First-principles data

crystal	symmetry	functional	remark	maximum zone-center phonon frequency (no LO-TO splitting) [1/cm]
Al5 As2 Bi2 Sb1	R3m	r²SCAN	without LO-TO splitting	360
Al5 As2 N3	Cm	GGA-PBEsol	without LO-TO splitting	669
LaIn2HgSi	I4mm	PET-OMat-S (machine-learned potential)	without LO-TO splitting	260
As1 Pd1 Y1	P-6m2	optB88-vdW	without LO-TO splitting	231